DFT results

- h-BN (space group P63/mmc), vacancy of N, at the measured lattice, charge 0, spin 1/2, about Cs symmetry, nucleus: B with 2 N at 1.44 Å, with the most spin: PBEsol on HSE06 geometries isotropic hyperfine parameter a for ¹¹B 202 MHz, b(¹¹B) (A∥ = a + 2b) 16.4 MHz, ¹¹B quadrupolar coupling constant CQ 2.85 MHz, spin density integrated over the atom's Voronoi cell 0.302 electrons
- NiPt₂Ge (space group Fmmm), crystal structure from r²SCAN, cell edges a, b, c in order of increasing length: DFT (PBEsol) specific Sharvin conductance, (111) plane 0.160 ×10¹⁵ S/m²
- Hf-doped zinc-blende Al₀.₆₇Sc₀.₃₃N (12.5% of cation sites) with 4.17% compensating cation vacancies, σ = 0, single SQS configuration, Al₂₄Sc₁₆Hf₆N₄₈: DFT (r2SCAN) (remark: not checked against measurements) a 4.628 Å
- amorphous mixed oxide of indium, gallium and zinc in the atomic proportions 2:1:1, O atom (bonded to 2 Ga and 2 Zn; 3.32 Å from the defect) at interstitial H (charge -1; as H on metal; nearest metals Ga at 1.7 Å, Ga at 1.7 Å, Ga at 2.8 Å, Ga at 3.1 Å and Zn at 3.3 Å): HSE06 on r²SCAN geometries (remark: such values missed their lab check; a learned potential made the glass; usually not the lowest form at this charge) ¹⁷O NMR quadrupolar coupling parameter C_Q -3.30 MHz
- amorphous mixed oxide of indium, gallium and zinc in the atomic proportions 2:3:1, Ga atom (bonded to 4 O; 3.25 Å from the defect) at interstitial H (charge -1; as H on metal; nearest metals Ga at 1.8 Å, In at 2.0 Å, Ga at 2.8 Å, Ga at 3.0 Å and Ga at 3.2 Å): LAK on r²SCAN geometries (remark: such values missed their lab check; a learned potential made the glass; usually not the lowest form at this charge) C_Q(⁷¹Ga) -11.6 MHz
- a-Al₂O₃ with 7.2 F/nm², reaction Ru(tmm)(CO)3 → Ru(tmm)(CO)2* + CO (Ru(tmm)(CO)3 = tricarbonyl(trimethylenemethane)ruthenium), 1.11 nm² periodic slab model: ωB97M-V//r²SCAN+rVV10 (remark: r2SCAN+rVV10 missed its lab check on barriers; one patch of a glass that a learned potential made; the slab has a lower form) activation barrier from the adsorbed state 1.55 eV, transition-state energy relative to the separated reactants 0.50 eV
- amorphous indium gallium oxide with an atomic In:Ga ratio of 1:1, In atom (bonded to 5 O at 2.04 to 2.25 Å), quenched structure 4, no defects: DFT (r2SCAN) (remark: such values missed their lab check, which had only other elements; a learned potential made the glass) C_Q(¹¹⁵In) -338 MHz, electric-field-gradient (EFG) asymmetry η 0.84
- InPt₄La (space group F4̄3m): DFT (r2SCAN) lattice constant a 7.698 Å
- gaseous TaHF3, name: trifluorohydridotantalum: binary-encounter-Bethe (BEB) theory on Hartree-Fock orbitals with an ωB97M-V threshold (remark: not checked against measurements; Hartree-Fock's electronic state may differ from DFT's) total electron-impact ionization cross section Q_ion(70 eV) 6.61 Å², total electron-impact ionization cross section Q_ion(100 eV) 6.97 Å², total electron-impact ionization cross section Q_ion(200 eV) 6.27 Å², total electron-impact ionization cross section Q_ion(500 eV) 4.10 Å², total electron-impact ionization cross section Q_ion(1000 eV) 2.60 Å²
- isolated neutral O–Ge atom pair, lowest electronic state found, interaction energy divided by the bare nuclear Coulomb repulsion: scalar-relativistic r²SCAN (remark: not checked against measurements) interatomic screening function at 0.45 Å separation 0.0855, interatomic screening function at 0.5 Å separation 0.0690, interatomic screening function at 0.6 Å separation 0.0464, interatomic screening function at 0.7 Å separation 0.0321, interatomic screening function at 0.8 Å separation 0.0223, interatomic screening function at 0.9 Å separation 0.0143
- (0001)-oriented wurtzite Al₀.₆₇Sc₀.₃₃N between shorted (111)-oriented platinum electrodes, 8 cation planes thick, ordered alloy with zigzag chains of the rarer cation, fcc Pt strained to fit the film, abrupt single-domain model, with 1/3 N removed and 1/3 O added for each outermost cation at its top interface: LDA on r²SCAN+rVV10 geometries (remark: not checked against measurements; such voltages were far off in lab checks, mostly with the wrong sign) built-in voltage Vbi (top minus bottom electron barrier, D = 0) -0.23 V
- SiH(g) + e⁻ → Si⁻(g) + H(g): B2GP-PLYP-D3(BJ)//ωB97X-D3(BJ) (remark: not checked against measurements) reaction threshold energy from thermochemistry at 0 K 1.73 eV
- Ni5Al3 (space group Cmmm), 0.2 at.% excess Al, with the a axis shorter than b: r²SCAN + dilute-defect thermodynamics (remark: this method missed its lab check on diffusion in compounds; a lower path may exist) apparent activation energy for a-axis diffusion by the Al vacancy mechanism at 300 °C, vacancy formation plus migration 4.29 eV, Q_eff ∥ a (300 °C, Al antisite-vacancy pair, formation + migration) 3.20 eV, effective activation energy for divacancy-mediated diffusion along the a axis at 300 °C (formation + migration) 4.18 eV, effective activation energy for Al interstitial-mediated diffusion along the a axis at 300 °C (formation + migration) 4.88 eV
- bare Mo(110), O atom (bonded to C and Si) of intact adsorbed Si(OEt)4, coverage 0.89 per nm²: PBEsol ΔSCF on r²SCAN+rVV10 geometries (remark: its lab check passed, but had no case like this; partly dissociated, with a bond stretched by over 18%; the hole is probably overscreened in this small cell) EB(O 1s) (EF = 0, calibrated to one experimental line) 532.27 eV
- isolated neutral Hf–Au atom pair, lowest state found, impact parameter b = 0, vs. Ecm: scalar-relativistic CCSD(T) (remark: not checked against measurements; lacks spin-orbit coupling, which matters here; less sure, as one determinant describes the pair poorly) minimum approach distance at an energy of 30 eV 1.492 Å
- Ge-doped Σ7 (213̄0)[0001] symmetric tilt grain boundary of hcp Ru, preferred segregation site, areal solute density 1/0.61 nm⁻²: DFT (r2SCAN) nearest Ru neighbor distance of the Ge solute 2.38 Å, net Bader charge of the Ge solute 0.20 e, Voronoi polyhedral volume of the Ge solute atom 13.8 Å^3